Si: silicon with 1 C and 2 N added, and 1 Si removed, structure 8cfaab by PBEsol → energy relative to the initial configuration 0.71 eV
H/OLi/SH-functionalized 3C-SiC(111) (Si face, 1/3 coverage each, ε = −0.5%) by PBEsol (remark: counted from the hydrogen-terminated face) → surface stress increment -0.140 N/m
GdPd (Cmcm), (130) surface by PET-MAD (on structures that it relaxed, not DFT) → dissociative adsorption barrier of gas-phase N2 (MLIP, on MLIP-relaxed structures) 0.15 eV, dissociation barrier of adsorbed N2 (MLIP, on MLIP-relaxed structures) 1.45 eV
Ra3MgS3Br2 (P6_3/mcm) by r2SCAN → ΔH_f -2.14 eV/atom